DFT results

crystal & system & functional & remark & core-level Hf 4f binding-energy shift (relative to the perfect crystal) [eV] \\
\hline
zircon-type HfSiO$_{4}$ & complex formed by N replacing O and P replacing Si, charge -2, atom: Hf with 7 O at 2.03 to 2.45 Å and 1 N at 2.14 Å, 2.1 Å from the defect & HSE06 ΔSCF on r2SCAN geometries & such values missed their lab check, which had only other elements; the frozen core may make Hf's shifts 10 to 20% too large & -1.56 \\